ordered In₀.₅Ga₀.₅S₀.₅Se₀.₅ (R3m), substitutional Pb impurity at the In site, 1-in-7 replacement; PBE+D3(BJ); substitutional energy: 1.50 eV
21R-SiC (R3m), Ga substituting for Si (site 1 of 7), 14.3% Ga; GGA-PBEsol; lattice constant a: 3.089 Å; lattice constant c: 53.95 Å; mean dopant–neighbour distance over the 4 closest atoms: 2.001 Å; volume change per atom: 2.519 %